Computed values

Crystal	Functional	Remark	Result
BP(100)/LiF(100) heterostructure	r²SCAN+rVV10 with HSE06 band edges	-	valence offset (film less substrate) 3.83 eV; conduction offset (film less substrate) -6.06 eV
LaInO₃/BiYO₃, pseudomorphic on BiYO₃(001)	a dielectric-dependent hybrid with spin–orbit coupling	-	hole barrier from the first layer into the second -0.820 eV; calculated first layer's gap 4.61 eV; calculated second layer's gap 3.64 eV
RhGe on a Si(111) substrate	r²SCAN with HSE06 band edges	-	electron barrier 0.490 eV; hole barrier 0.629 eV
Pt₃Ge(112) grown on body-centered cubic W(110)	r²SCAN+rVV10	-	work of separation 4.98 J/m²; shortest distance across 2.64 Å; contact potential 0.188 eV
R-3c LaCuO3(11-20) on Ama2 Sr2GeSe4(100)	r²SCAN+rVV10	-	shortest distance across 1.80 Å; interface dipole 2.69 eV
In(101) grown on TaN(101̄0) (P6̄2m)	r²SCAN+rVV10	-	shortest distance across 2.43 Å
In(101) coating on BaWO₄(001) (scheelite type)	r²SCAN+rVV10	this method failed a lab check: a work of adhesion's change between two substrates	work of separation 0.370 J/m²; work of adhesion (at most twice the metal's surface energy) 0.368 J/m²; contact angle 107 degrees
Au(111) grown on TiO₂(101) (I4₁/amd), coincidence cell 2	r²SCAN+rVV10	-	shortest distance across 2.49 Å; interface dipole 0.110 eV
Cr₂AlC(0001) grown on NaScO₂(101̄4), coincidence cell 2	r²SCAN+rVV10	this method failed a lab check: work of separation	work of separation 1.14 J/m²
Ag(111) coating on YTaO₄(1̄11) (M′-fergusonite type)	r²SCAN+rVV10	this method failed a lab check: a work of adhesion's change between two substrates	work of separation 0.580 J/m²; work of adhesion (at most twice the metal's surface energy) 0.584 J/m²; contact angle 122 degrees
InGaSb (In fraction 0.1875)/Al₀.₆₈₇₅Ga₀.₃₁₂₅As₀.₄₃₇₅Sb₀.₅₆₂₅, pseudomorphic on GaSb(001)	HSE06 with spin–orbit coupling	-	electron barrier from the first layer into the second 0.257 eV; hole barrier from the first layer into the second 0.503 eV; calculated first layer's gap 0.425 eV; calculated second layer's gap 1.19 eV
MgO(100)/GeSe(100) heterostructure	r²SCAN+rVV10 with HSE06 band edges	-	valence offset (film less substrate) -1.65 eV; conduction offset (film less substrate) 3.71 eV